## lateral P diffusion within the coincidence-lattice interface of Cu(111) on N-terminated TiN(111), 4:3 surface unit cells, twist angle 30°, in-plane strain in TiN of -2.4% and -2.4%
DFT-r2SCAN results
remark: this method missed its lab check; an idealized interface
migration barrier of the P_Cu–V_Cu complex in the [-101] direction: 1.47 eV
migration barrier of the P_Cu–V_Cu complex in the [1-21] direction: 1.47 eV
energy barrier for P interstitial or interstitialcy migration along [-101]: 0.59 eV
energy barrier for P interstitial or interstitialcy migration along [1-21]: 0.59 eV

## amorphous oxide of In and Zn in the atomic ratio 5:1, O atom (bonded to 3 In at 2.07 to 2.14 Å), non-defective cell, melt-quench realization 4
DFT-r2SCAN results
remark: such values missed their lab check; a learned potential made the glass
¹⁷O quadrupole coupling constant (C_Q): 5.31 MHz
η (EFG): 0.41

## one adsorbed iridium atom on a dimerized Ge(100)-(2×1) surface whose dimer atoms each carry a single hydrogen atom, including reactions with the surface
rev-vdW-DF2 results
remark: the same calculation in r2SCAN+rVV10 missed its lab check; it reacts with the surface, and a lower structure may well be missing
Eb = E_slab + E_atom − E_slab+atom: 6.24 eV

## CoSi2 (space group Fm-3m, cubic), (111) cleavage through a layer of interstitial H, CaF2-type structure, H areal density 2.05 nm⁻² or 1 per 4 in-plane primitive cells, neutral supercell, cut between layers spaced 1.53 Å, Si outermost on both faces
r2SCAN+rVV10 on r2SCAN geometries results
remark: not checked against measurements
change in relaxed ideal work of fracture per H atom (energy at the new surface minus that in the bulk, negative if embrittling): -1.36 eV
relative change in relaxed W_sep vs. the pure crystal: -11.6 %
Griffith work of fracture after relaxation (both fracture surfaces together): 3.40 J m-2